With PBE, we obtain for a neutral aluminum antisite on the arsenic site in orthorhombic Al$_{4}$P$_{3}$As (space group Amm2, orthorhombic) (32-atom supercell at -1% (001) epitaxial strain) (remark: doubtful) a net spin moment of the cell of 0.387 μB and a largest spin moment on one atom of 0.030 μB. With PBE, we obtain for aluminum at the magnesium position in monoclinic magnesium metasilicate (MgSiO$_{3}$) (space group C2/m, monoclinic) (1 out of 6) (remark: doubtful) a net spin moment of the cell of 0.332 μB and a largest spin moment on one atom of 0.054 μB. With r2SCAN+D3(BJ), we obtain for nitrogen at the oxygen position (site 1 of 3) in rhombohedral AlInO$_{3}$ (space group R3m, rhombohedral) (with 8.33% nitrogen) a net spin moment of the cell of 1 μB and a largest spin moment on one atom of 0.240 μB. With HSE06, we obtain for phosphorus at the selenium position (site 3 of 3) in a sheet of MoW$_{2}$S$_{3}$Se$_{3}$ (with 16.7% phosphorus) (remark: doubtful) a net spin moment of the cell of 0.000 μB and a largest spin moment on one atom of 0.000 μB. With PBEsol, we obtain for a neutral N vacancy (site 4 of 6) in InGa3Al2N6 (space group Pm) (24-atom cell) (remark: doubtful) a net spin moment of the cell of 0.128 μB and a largest spin moment on one atom of 0.021 μB. Calculations on As substituting for Te (site 2 of 5) in Mg2BeCd2Te5 (space group R3m) (6.67% As) with PBE (remark: doubtful) yield a net spin moment of the cell of 0.151 μB and a largest spin moment on one atom of 0.025 μB. With mBJ, we obtain for nitrogen at the carbon position (next to 3 C and 1 Si) in rhombohedral SiC$_{3}$ (space group R3m, rhombohedral) (-0.75% (0001) biaxial strain ({111} of the parent cubic lattice), 1 out of 21 replaced) a net spin moment of the cell of 1 μB and a largest spin moment on one atom of 0.446 μB. With PBE, we obtain for hydrogen at the oxygen position (site 2 of 3) in monoclinic GeSi$_{2}$O$_{6}$ (space group C2, monoclinic) (with 4.17% hydrogen) a net spin moment of the cell of 1 μB and a largest spin moment on one atom of 0.320 μB. Calculations on a neutral tellurium vacancy (site 1 of 3) in trigonal Mo$_{4}$S$_{5}$Te$_{3}$ (space group P3m1, trigonal) (supercell size: 36 atoms) with r2SCAN+D3(BJ) yield a net spin moment of the cell of 0.084 μB and a largest spin moment on one atom of 0.021 μB. Calculations on silicon at the nitrogen position (site 4 of 4) in rhombohedral AlBN$_{2}$ (space group R3m, rhombohedral) (1 out of 16) with r2SCAN (remark: doubtful) yield a net spin moment of the cell of 0.120 μB and a largest spin moment on one atom of 0.022 μB. With PBE, we obtain for fluorine on a lattice site in a sheet of carbon (C) (1 out of 32) (remark: doubtful) a net spin moment of the cell of 0.333 μB and a largest spin moment on one atom of 0.038 μB. With PBE, we obtain for N substituting for O in spinel CdGa2O4 (space group Fd-3m) (12.5% N) a net spin moment of the cell of 1 μB and a largest spin moment on one atom of 0.216 μB.